AuNaO8Re2 (I-4, No. 82) | GGA-PBEsol | density: 7.281 g/cm³ | mean distance to the nearest neighbour: 1.860 Å | lattice constant a: 5.398 Å | lattice constant c: 11.28 Å | mean distance from the Na site to its 4 nearest neighbours: 2.452 Å
Fe8ScTa3 (P3m1, No. 156), ferromagnetic order | WC | density of states within about 0.4 eV of the Fermi level: 1.078 states/eV per atom | spin polarisation near the Fermi level: -6.15 % | largest spin moment on one atom: 1.747 μB